First-principles data

Q: What does DFT-r2SCAN give for Zr7Zn [Fm-3m]?
A: The L* value is 78, the color coordinate a* is 7, the color parameter b* is 1 and the C* (CIELAB color) is 7.

Q: What does DFT-r2SCAN give for Co2Pt [C2/m]?
A: The absolute local spin moment on Pt including SOC is 0.37 μB and the total m_s (with SOC) is 4.36 μB per formula unit.

Q: What does DFT-r2SCAN give for Sr2Ag2Au4Al [I4/mmm]?
A: The DOS(E_F) is 0.31 per eV per atom.

Task: estimate the DFT-r2SCAN result for La3Rh2IrSn3 [P-62m].
Answer: average atomic basin volume of lanthanum from Bader analysis 21.6 Å3, average atomic basin volume of rhodium from Bader analysis 24.7 Å3, average atomic basin volume of iridium from Bader analysis 24.4 Å3 and average atomic basin volume of tin from Bader analysis 23.1 Å3